First-principles data

- ZrTiN(100) surface [Pmn21], 6.4 Å thick film: DFT-PBE mean nearest-neighbor separation 2.045 Å, film thickness t from the outermost nuclear positions 4.717 Å, shortest interatomic distance d_min 1.919 Å
- RhCo(100) surface [C2/m], 4.2 Å thick film: DFT-PBEsol mean nearest-neighbor separation 2.438 Å, film thickness t from the outermost nuclear positions 2.096 Å, shortest interatomic distance d_min 2.386 Å
- AlSb (aluminum antimonide) [Cmcm], (100) slab, 5.5 Å thick film: DFT-PBEsol mean nearest-neighbor separation 2.697 Å, film thickness t from the outermost nuclear positions 3.481 Å, shortest interatomic distance d_min 2.697 Å
- α-titanium trichloride [R-3], sheet, 1 monolayer: PBE+D3(BJ) mean nearest-neighbor separation 2.415 Å, height difference Δz between the highest and lowest atoms 2.820 Å, cell length a 5.971 Å
- Y2AlSnSi2 [C2/m], (010) surface, 6.2 Å film: DFT-PBEsol mean nearest-neighbor separation 2.739 Å, film thickness t from the outermost nuclear positions 4.449 Å, shortest interatomic distance d_min 2.533 Å
- ordered Mg0.2Zn0.8O(100) surface [I-4], 10.8 Å thick film: DFT-PBEsol mean nearest-neighbor separation 1.933 Å, film thickness t from the outermost nuclear positions 9.953 Å, shortest interatomic distance d_min 1.872 Å
- Na2Au3, (100) film, approximately 7 Å thick, with Pd on the outermost Au sites: DFT-PBE mean nearest-neighbor separation 2.779 Å, height difference Δz between the highest and lowest atoms 4.497 Å, nearest-neighbour distance from a substitution site to the rest of the slab 2.632 Å
- InN (indium nitride), (11-20) slab, 8.8 Å thick film: DFT-PBEsol mean nearest-neighbor separation 2.110 Å, film thickness t from the outermost nuclear positions 7.154 Å, shortest interatomic distance d_min 2.056 Å